N12 gives monoclinic CdZn3S3Se (space group Cm) a volume of 21 Å³/atom.
revTPSS predicts that trigonal Ca3Al3Sn2NbO14 (space group P321) has a volume of 13 Å³/atom.
MS1 gives hexagonal Ni2SnSb (space group P-6m2) a volume of 17 Å³/atom.
HSE predicts that tetragonal Ca5Ag4Al (space group P4/mmm) has a volume of 26 Å³/atom.